Within DFT (PBE), MgZn5O6 (space group P3m1) (+0.8% biaxial strain in the (10-10) plane) (remark: doubtful: the differences between the cells may be largely numerical noise or rounding) is found to have an electron band mass of 0.18 m0. Within DFT (PBE), Ta2O5 (space group Pmm2, No. 25) ([100] axis strained uniaxially by -1.5%) is found to have an electron band mass of 0.57 m0.